Simulation summary

We ran PBEsol+DMFT on rutile vanadium dioxide (P4_2/mnm, #136) (pressure: 5 GPa) and found that its highest long-lived on-site d-electron moment in the paramagnetic (PM) phase is 0.614 μB, its max. instantaneous d moment is 1.571 μB and its quasiparticle mass enhancement is 1.958.